Simulation summary

third transition state in the aqueous cleavage of the Si-O bond of Si(CF3)(OH)2-OSiH3 (a cluster model of a low-k film or a silane's monolayer) by HF with H3O⁺, 3 further explicit waters, etchant at 1 mol/L, its parts already together, associative path; at this point: Si-O breaks
functional: B3LYP-D4/C-PCM
Si-O distance (bond to the leaving group): 2.288 Å
magnitude of the imaginary frequency: 129 cm-1